When MoN2Ti (Imm2, orthorhombic) (under biaxial strain of -2.4% in the (001) plane) is calculated with WC, the calculated band gap is 0.00 eV.